Simulation summary

formula	space group	case	theory	remark	lowest frequency of resonant phonon scattering, identified from phase shifts, sharp or broad [THz]
rutile SnO₂	-	V_O, uncharged	r2SCAN + T-matrix	not checked against measurements; a lower structure may have been missed; this charge state may not be the stable one	2.0
zinc-blende AlSb	-	O interstitial (Oᵢ), uncharged	PBEsol (partly with r2SCAN force constants) + T-matrix	not checked against measurements; from a small supercell, whose images affect the defect strongly; rough, as an atom is too loosely held to be harmonic	0.71
wurtzite AlN	-	Ru interstitial (Ruᵢ), charge state +2	r2SCAN + T-matrix	not checked against measurements; the defect's scattering is probably a little low; a charged defect's resonance can depend on the cell's size	6.1
BN	F-43m	Co on B's site, neutral, 2 unpaired electrons	PBEsol (partly with r2SCAN force constants) + T-matrix	not checked against measurements; leaves out scattering by the defect's spin or reorientation; rough, as its electronic state depends on the k-points; the force constants are rough; sensitive to a small gap between the defect's levels	5.6
bixbyite In2O3	Ia-3	K on In's site, S6-symmetric In site, charge -2	r2SCAN + T-matrix	not checked against measurements; the defect's scattering is probably a little low; a charged defect's resonance can depend on the cell's size; rough, as an atom is too loosely held to be harmonic	2.1
3C-SiC	-	Ca-on-C substitution (Ca_C), charge state +2, Ca relaxed off-center	r2SCAN + T-matrix	not checked against measurements; the defect's scattering is probably a little low; a charged defect's resonance can depend on the cell's size	3.8
β-Si₃N₄	P6₃/m	C interstitial (Cᵢ), charge state -2	r2SCAN + T-matrix	not checked against measurements; the defect's scattering is probably a little low; a charged defect's resonance can depend on the cell's size; this method makes the pure crystal's conductivity far too high	5.2
wurtzite GaN	-	Zn interstitial (Znᵢ), charge state +2	PBEsol (partly with r2SCAN force constants) + T-matrix	not checked against measurements; the defect's scattering is probably a little low; a charged defect's resonance can depend on the cell's size	3.0